First-principles data

r²SCAN+rVV10 predicts that the (0 4 1) CaBi2 surface (Cmcm) has a surface formation energy of 0.64 J/m^2.

r²SCAN+rVV10 predicts that the tetragonal WSi2(101)/tetragonal Nb21S8(100) interface has a work of separation W_sep of 3.23 J/m^2, a minimum interfacial distance of 2.48 Å and a contact potential difference of 1.27 eV.

r²SCAN+rVV10 gives Au(001) on CaTiO3(001) (orthorhombic perovskite structure) (remark: this method failed a lab check: a work of adhesion's change between two substrates) a work of separation W_sep of 0.790 J/m^2, a W_ad (capped at 2γ_metal) of 0.786 J/m^2 and a contact angle (CA) of 116 deg.

r²SCAN+rVV10 with HSE06 band edges predicts that the Ni(111)/LaPO4(010) interface has an n-type SBH of 3.53 eV.

r²SCAN+rVV10 with HSE06 band edges predicts that CdCl2 on SnSe2 (remark: this method failed a lab check: barrier for holes) has a valence band offset of the bottom layer with respect to the top layer of 2.44 eV.

HSE06 + SOC predicts that the Mg0.3125Zn0.6875O–ZnO heterointerface, (0001) orientation, at the in-plane lattice constant of Mg0.3125Zn0.6875O has a conduction band offset of the second layer with respect to the first layer of -0.455 eV, a computed E_g(first layer) of 3.15 eV and a computed E_g(second layer) of 2.47 eV.

r²SCAN+rVV10 predicts that the monoclinic Ba2Bi2O5(100)/hexagonal AlN(10-10) interface has a work of separation W_sep of 1.31 J/m^2, a minimum interfacial distance of 1.78 Å and an interfacial dipole shift of -1.36 eV.

r²SCAN+rVV10 predicts that the cubic MgAu(111)/paraelectric BaAl2O4(0001) interface has a minimum interfacial distance of 2.03 Å and an interfacial dipole shift of 1.45 eV.

r²SCAN+rVV10 gives P4/mbm V3B2(110) on R-3 BaSnF6(01-12) (remark: this method failed a lab check: work of separation) a work of separation W_sep of 2.67 J/m^2.

r²SCAN+rVV10 gives the rhombohedral B13C2(0001)/hexagonal Ru(0001) interface a work of separation W_sep of 4.67 J/m^2, a minimum interfacial distance of 2.06 Å and a contact potential difference of -0.00873 eV.

r²SCAN+rVV10 predicts that the trigonal Co2AlSi2(0001)/cubic CoSi2(111) interface has a work of separation W_sep of 3.90 J/m^2, a minimum interfacial distance of 2.25 Å and a contact potential difference of -0.321 eV.

r²SCAN+rVV10 gives the cubic RhSi(111)/monoclinic Pt3Si(11-1) interface, fit 2 a work of separation W_sep of 3.59 J/m^2, a minimum interfacial distance of 2.25 Å and a contact potential difference of -0.436 eV.

r²SCAN+rVV10 with HSE06 band edges gives Fm-3m Li2Se(111) on P42/nmc HfO2(101) a valence band offset of the film with respect to the substrate of 2.51 eV and a conduction band offset of the film with respect to the substrate of -0.113 eV.

r²SCAN+rVV10 predicts that the layered antiperovskite Na4OI2(001)/HfO2(001) (Pbca) interface has a work of separation W_sep of 0.528 J/m^2, a minimum interfacial distance of 2.34 Å and an interfacial dipole shift of -0.980 eV.

r²SCAN+rVV10 with HSE06 band edges predicts that P42/nmc HfO2(100) on Pnma ScAlO3(100), fit 2 has a valence band offset of the film with respect to the substrate of 0.911 eV and a conduction band offset of the film with respect to the substrate of 0.680 eV.

r²SCAN+rVV10 with HSE06 band edges gives P4/nmm BiOF(001) on P-3m1 BaMg2P2(0001) a valence band offset of the film with respect to the substrate of -3.37 eV and a conduction band offset of the film with respect to the substrate of -0.919 eV.

r²SCAN+rVV10 with HSE06 band edges predicts that P2/c InTaO4(010) on Pbca HfO2(010) has a valence band offset of the film with respect to the substrate of -0.276 eV and a conduction band offset of the film with respect to the substrate of -0.926 eV.

r²SCAN+rVV10 predicts that Pbcn W2C(010) on P-31m PbSb2O6(10-11) (remark: this method failed a lab check: work of separation) has a work of separation W_sep of 2.94 J/m^2.

r²SCAN+rVV10 gives the fcc Au(100)/tetragonal PbClF(001) interface a minimum interfacial distance of 2.80 Å and an interfacial dipole shift of 0.321 eV.

r²SCAN+rVV10 with HSE06 band edges gives zircon-type TaBO4(110)/cubic GeTe(100) a valence band offset of the film with respect to the substrate of -4.85 eV and a conduction band offset of the film with respect to the substrate of 0.159 eV.

r²SCAN predicts that VGe (P2_13) has a total magnetic moment per atom of 0.00 μB/atom.

r²SCAN+rVV10 with HSE06 band edges predicts that GeSe on GaTe (remark: this method failed a lab check: barrier for holes) has a valence band offset of the bottom layer with respect to the top layer of -0.692 eV.

HSE06 with r²SCAN's spin-orbit shift predicts that a vertical WSe2/SnSe heterostructure of monolayers has a computed E_g(bottom layer) of 1.51 eV and a computed E_g(top layer) of 1.72 eV.

r²SCAN+rVV10 predicts that the rock-salt MgO(100)/rock-salt CdO(100) interface has a work of separation W_sep of 0.731 J/m^2, a minimum interfacial distance of 2.30 Å and an interfacial dipole shift of -0.0320 eV.